Simulation summary

Task: estimate the DFT (r2SCAN) result for Ti6O (100) (Cmmm) (8.8 Å slab).
Answer: nearest-neighbor distance averaged over all atoms 2.183 angstrom, slab thickness between the outermost nuclei 7.227 angstrom and smallest interatomic separation 2.048 angstrom

Q: What does DFT-PBEsol give for Ni substituting for Co in Co8PdS8 (I4/mmm) (1 in 16)?
A: The density of states within about 0.4 eV of the Fermi energy is 0.491 states/eV per atom.